Calculated properties

According to DFT (r2SCAN), ordered Rb0.5Li0.5Br (space group I-42d, tetragonal) has a magnetization M of 0.00 μ_B/atom.

At the DFT (r2SCAN) level, ScMnCo4 (space group P-6m2, hexagonal) shows a ρ of 6.90 g/cc, a formation energy ΔEcp relative to the most competing phases of 108 meV atom⁻¹, an energy of cohesion of 4.49 eV/atom and a DOS at EF of 0.59 per eV per atom.